DFT results

With DFT-PBEsol, we obtain for a (001) slab of Ba2TiO4 (barium orthotitanate) in No. 139 (6.7 Å thick film) an electron affinity χ of 1.51 eV.
With DFT-PBE, we obtain for Ti3Nb in I4/mmm a density of electronic states g(E) within roughly 0.2 eV on either side of the Fermi level of 1.675 states/eV per atom.
Calculations on a neutral Hf vacancy defect (Vac_Hf) in Hf2Ge in No. 140 (24-atom cell, Hf-rich growth conditions) with MACE-MPA-0 (machine-learned potential) yield a defect formation enthalpy ΔH_f of 3.26 eV.
With DFT (LDA), we obtain for Mg3Zn5Se6Te2 in P1 a hole effective mass (harmonic mean over directions) of 0.313 m0 and a mixing energy relative to Zn4Se3Te and Mg4Se3Te in the Cm structure of 12.95 meV/atom.
With PET-OMat-S (machine-learned potential), we obtain for a Ti dopant on a Zr site (Ti_Zr) in Nb2ZrCN2 in No. 12 (on 1 of 5 sublattice sites) a ΔE_sub of 0.17 eV.
Calculations on a (100) slab of orthorhombic calcium zirconate (11.6 Å thick film) with DFT (LDA) yield an ionization potential (IP) of 6.22 eV.
Calculations on a Fe dopant on a Ti site (Fe_Ti) in ZrTi2CN2 in No. 139 (on 1 of 10 sublattice sites) with DFT-r2SCAN yield a density of electronic states g(E) within roughly 0.4 eV on either side of the Fermi level of 0.340 states/eV per atom, a spin polarization P close to the Fermi level of -6.94 %, a total magnetic moment per cell of 3.609 Bohr magnetons and a maximum local spin moment of 3.332 Bohr magnetons.
With DFT-r2SCAN, we obtain for a neutral Al vacancy defect (Vac_Al) in B2 ruthenium aluminide in No. 221 (32-atom host supercell) a density of electronic states g(E) within roughly 0.4 eV on either side of the Fermi level of 0.808 states/eV per atom.
Calculations on an isolated sheet of ordered SnS1.5Se0.5 in No. 6 (3L) with GLLB-SC yield a computed band gap of 1.70 eV.
Calculations on a (11-20) slab of NaTaO3 (sodium tantalate) in No. 161 (11.0 Å thick film) with DFT (LDA) (remark: doubtful: it includes the strain energy of another functional's geometry) yield a surface formation energy of 1.38 J/m².
With SevenNet-0 (machine-learned potential), we obtain for MgScGaO4 in R3m a mean atomic volume of 11.6 Å³ per atom.
Calculations on a (10-10) slab of Zn3SSe2 in No. 186 (10.3 Å thick film) with RPBE yield an electron affinity χ of 3.92 eV.
Calculations on the (001) surface of GeTe in Pnma (4.3 Å film) with DFT (LDA) (remark: doubtful: the k-points may have missed a band edge, or a crossing of bands) yield an ionization potential (IP) of 4.80 eV.
Calculations on Ti2CdZnO6 in No. 146 with SevenNet-0 (machine-learned potential) yield a bulk modulus B_0 of 153 GPa.
Calculations on a (11-20) slab of GaInPAs in No. 156 (6.1 Å thick film) with DFT-PBEsol yield a mean NN distance of 2.426 angstrom, a slab thickness d between the centres of the outermost atoms of 4.769 angstrom and a shortest interatomic contact of 2.329 angstrom.
Calculations on AuNa2Sb in No. 63 with GW (G0W0@PBEsol) yield a computed band gap of 0.53 eV.
With HSE06@PBE, we obtain for an isolated sheet of ordered In0.5Ga0.5S in No. 160 (3L) a computed lowest direct band-gap energy E_dir of 1.946 eV.
Calculations on a P dopant on a Si site (P_Si) (site 1 of 3) in ordered Ge0.25Si0.75 in No. 187 (on 1 of 24 sublattice sites) with DFT-PBEsol yield a ΔE_sub of 0.12 eV.
Calculations on ordered GaAs0.5P0.5 in No. 8 with MACE-MPA-0+D3(BJ) (machine-learned potential) yield a heat of formation of -0.37 eV atom⁻¹.
Calculations on Ni substituting for Ti in BaTiO3 in Pm-3m (1 in 8) with DFT (LDA) yield a computed largest gap near E_F of 0.569 eV and a computed energy gap between occupied and unoccupied states of 0.145 eV. In experiments on undoped BaTiO3 (Pm-3m), the band gap is 3.41 eV (thermal gap from high-temperature equilibrium conductivity (above 600 C), conductivity minimum vs PO2).
Calculations on SnInSc6C2 in No. 225 with PET-OMat-S (machine-learned potential) yield a bulk modulus B_0 of 98 GPa.
With PET-OMAD-S (machine-learned potential), we obtain for Al2Ga2PAs3 in Amm2 a mean atomic volume of 22.2 Å³ per atom.
Calculations on ordered Cd0.75Zn0.25Se in No. 8 with PET-OMAD-S+D3(BJ) (machine-learned potential) yield a lowest optical phonon frequency at Γ (imaginary shown as negative) of 30.08 1/cm.
Calculations on an isolated sheet of Sb2S3 (antimony sulfide) in No. 12 (1 ML) with HSE06@PBE yield an ionization potential (IP) of 6.51 eV.
Calculations on N substituting for C (site 6 of 6) in PbSi5C6 in P3m1 (4.17% N) with DFT-PBEsol yield a lattice parameter along the a axis of 3.149 angstrom, a length of lattice vector c of 16.02 angstrom, a doped-site bond distance d_avg, averaged over the 3 nearest neighbours of 1.813 angstrom and a relative change in mean atomic volume of 0.087 %.
Calculations on a B dopant on a C site (B_C) in WTaC in No. 156 (on 1 of 9 sublattice sites) with DFT-r2SCAN yield a density of electronic states g(E) within roughly 0.4 eV on either side of the Fermi level of 0.333 states/eV per atom.
With DFT (LDA), we obtain for a (001) slab of white tin (tin) (8.7 Å thick film) a computed band gap of 0.00 eV. As measured, bulk Sn (I41/amd) has a band gap of 0 eV (a metal, no gap).
With DFT-PBEsol, we obtain for a neutral O vacancy (site 2 of 6) in Hf2ZrTaO8 in Amm2 (24-atom cell) (remark: doubtful) a density of electronic states g(E) within roughly 0.4 eV on either side of the Fermi level of 0.181 states/eV per atom.
With DFT-r2SCAN, we obtain for a (100) slab of ZnNiCaP2 in No. 119 (5.8 Å thick film) a density of electronic states g(E) within roughly 0.2 eV on either side of the Fermi level of 0.452 states/eV per atom.
Calculations on a neutral O interstitial in PdNb2O3S3 in Cm (27-atom cell, from the pure elements) with PBE+D3(BJ) yield a defect formation enthalpy ΔH_f of -0.65 eV.
With DFT-PBE, we obtain for the (010) surface of Cd3ZnSe2Te2 in Cm (11.1 Å film) a mean NN distance of 2.616 angstrom, a slab thickness d between the centres of the outermost atoms of 9.684 angstrom and a shortest interatomic contact of 2.427 angstrom.
With DFT-r2SCAN, we obtain for a (11-20) slab of B2NP in No. 156 (8.7 Å thick film) (remark: doubtful: it includes the strain energy of another functional's geometry) a surface formation energy of -0.10 J/m².